NbB2 (P6/mmm), Mo migration by the vacancy mechanism, on Nb's site, paired with a vacancy of Nb by PBEsol on r2SCAN geometries (remark: not checked against measurements; activation energies built on it missed their lab check) => migration barrier (within the (001) plane) 5.92 eV, upper bound on the migration barrier (in all three dimensions) 8.63 eV, top of the highest hop in which the guest moves (above the lowest guest-vacancy pair) 5.43 eV
lone fluorine adatom on monolayer WS2 by rev-vdW-DF2 (remark: not checked against measurements) => adsorption energy from the free atom (negative if bound) -1.666 eV
amorphous In-Ga-Zn oxide (In:Ga:Zn = 10:1:1), In atom (bonded to 5 O and 1 H; to 6 O without the defect; 2.10 Å from the defect) at an O vacancy holding two H (charge +2; as one H on metal and a hydroxyl; the missing O was bonded to 3 In and 1 Ga; nearest metals Ga at 1.8 Å, In at 2.2 Å, In at 2.5 Å, In at 2.8 Å and In at 3.6 Å) by r2SCAN (remark: such values missed their lab check, which had only other elements; a learned potential made the glass; includes a lasting rearrangement of the glass) => quadrupole coupling C_Q of ¹¹⁵In -152 MHz, field-gradient asymmetry η 0.76
aluminum fluoride (AlF3), PKA on the Al sublattice, α-AlF3 structure, bonded to 6 F, 176-atom cell at 0 K, kicked along [1 -0.81 -0.19 0.09], 38° from pointing at a bonded neighbour, on a line that passes 1.0 Å from the F atom 3.4 Å ahead, one trajectory after a recoil of 42.8 eV by r2SCAN molecular dynamics => potential energy over the perfect crystal's (at 3.22 fs) 4.31 eV, potential energy over the perfect crystal's (at 5.18 fs) 9.84 eV, potential energy over the perfect crystal's (at 7.28 fs) 11.51 eV, potential energy over the perfect crystal's (at 11.25 fs) 10.86 eV, potential energy over the perfect crystal's (at 16.51 fs) 17.64 eV, potential energy over the perfect crystal's (at 23.74 fs) 19.13 eV
adsorbate-free Si0.5Ge0.5(001)-2×1, band of the symmetric Si-Cl stretch of Cl bonded to Si (mixed with the Si-Si stretch of SiH bonded to two Cl and Si; one mode per cell) at the reacting site after the step SiH2Cl2(g) → SiHCl2* + H* (at the two atoms of one dimer (bare Si and bare Si)), 2.5 nm² cell by r2SCAN+rVV10 (remark: the product may have lower forms) => share of the named motion in the band 60 %
ferroelectric LiTaO3 (R3c), Fe on Ta's site, with the pure elements as reservoirs by rev-vdW-DF2 with HSE06 band edges (remark: not checked against measurements) => formation energy with Fermi level in mid gap 7.14 eV, most stable charge with Fermi level in mid gap -2 e
4H-silicon carbide, Ge_{Si}–O_{C} complex, 4H polytype, charge +1, spin 1/2, on the hexagonal site of C and the quasi-cubic site of Si, about Cs symmetry, nucleus: Si with 4 C at 1.87 to 1.89 Å, 3.09 Å from the atom with the most spin, mean of 2 alike by PBEsol on HSE06 geometries => net spin on the atom (in its Voronoi cell) 0.009 electrons
bare Ru(0001), band of the in-plane vibration of H bonded to three Ru (the higher in wavenumber of 2 such; one mode per cell) at the reacting site after the step NMe2* → MeN=CH2* + H* (earlier: NMe2 is adsorbed alone), 1.0 nm² cell by r2SCAN+rVV10 (remark: not checked against measurements; the product may have lower forms) => infrared intensity (per cell, field normal to the surface) 0.5 km/mol
perovskite BaTiO3 with 1 In for Ti and 1 F for O in 8 formula units, lowest arrangement found, stress-free, space group P1 by PBEsol (remark: not checked against measurements) => lowest zone-center optical phonon (40-atom cell, no LO-TO splitting) 92 cm-1, highest zone-center optical phonon (40-atom cell, no LO-TO splitting) 783 cm-1
In-Ga-O in the amorphous phase (In:Ga at. ratio 1:5), O atom (bonded to 1 In and 2 Ga; 3.39 Å from the defect) at interstitial H (charge -1; as a hydroxyl; nearest metals Ga at 2.4 Å, Ga at 2.6 Å, Ga at 2.7 Å, Ga at 2.7 Å and Ga at 2.8 Å) by LAK on r2SCAN geometries (remark: such values missed their lab check; a learned potential made the glass; metals trap two of the electrons, and in HSE06 such forms are almost never as stable as charge +1) => quadrupole coupling C_Q of ¹⁷O 3.71 MHz
monoclinic gallium oxide, Pd_{Ga} center, charge +1, on the Ga site with 6 O at 1.94 to 2.07 Å by r2SCAN (remark: such values missed their lab check) => initial-state O 1s binding-energy shift from the perfect crystal (one atom 2.0 Å from the defect's centre, the lower in value of 2 sorts there) 0.88 eV, initial-state O 1s binding-energy shift from the perfect crystal (mean over 5 atoms 2.0 Å from the defect's centre, the higher in value of 2 sorts there) 1.14 eV, initial-state O 1s binding-energy shift from the perfect crystal (one atom 3.4 Å from the defect's centre) 0.42 eV
GaAs (110) surface, bare before adsorption, with 4.4 × 10¹⁴ H atoms/cm² adsorbed, 1.35 nm² cell by r2SCAN+rVV10 => number of broken back bonds in the cell 0
H3O⁺-mediated Si–O bond hydrolysis in Si(OH)F2–OSiH3 (SiO2 cluster model) in aqueous solution, 4 further explicit waters, etchant at 1 mol/L, associative path by B3LYP-D4/C-PCM (remark: this method missed its lab check; probably too high, as the hydronium must stay beside the bond) => Gibbs energy rise at 25 °C (between the two points that set ωB97M-V's barrier) 65.1 kJ/mol
amorphous InGaZnO_x (In/Ga/Zn molar ratio 1/4/1), Ga atom (bonded to 5 O; 3.61 Å from the defect) at interstitial H (charge -1; as H on metal; nearest metals Ga at 1.5 Å, Ga at 2.6 Å, Ga at 2.6 Å, In at 2.9 Å and Zn at 3.2 Å) by r2SCAN (remark: not checked against measurements; a learned potential made the glass; usually not the lowest form at this charge; includes a lasting rearrangement of the glass; without the cell's charged background, about 0.2 eV higher per unit of positive charge; with the core hole its sign may differ) => initial-state Ga 1s binding-energy shift (relative to its element's mean in the defect-free film) -0.05 eV, initial-state Ga 1s binding-energy shift (relative to the same atom without the defect) 0.12 eV
an extra Ti atom in silicon-rich hydrogenated amorphous silicon nitride (SiN:H) with 13% H, charge +2, mean over cells' lowest sites by r2SCAN (remark: this method missed its lab check; the glass is a bond-switching model) => distance from Ti to its nearest atom 1.83 Å
amorphous In-Ga oxide (In:Ga = 1:2), In atom (neighbours O at 2.06, 2.11, 2.13, 2.15 and 2.22 Å; nearest metal Ga at 2.99 Å), defect-free, quenched sample 5 by r2SCAN ΔSCF (remark: not checked against measurements; a learned potential made the glass) => core-level In 3d binding-energy shift (relative to its element's mean in the defect-free film) 0.24 eV